DFT results

## LuHfTaO3 in P-6, temperature: 300
DFT-HSE06 results
lattice thermal conductivity along c at 300 K by the Boltzmann equation in HSE06: 23.57 W/(m K)